DFT results

When LiSr2CuSb2 [P-6m2] is calculated with DFT-r2SCAN, the average volume per atom is 27.0 Å³/atom.